Simulation summary

Formula, System, Theory, Remark, Hirshfeld charge of the Sn atom (in the third atomic layer (under a dimer row)) [e]
"clean Si(001)-2×1, with its top layer of P", "neutral Sn atom on Si's site, computational cell spanning 2.36 nm^2", r2SCAN+rVV10, includes a rearrangement of the surface, 0.05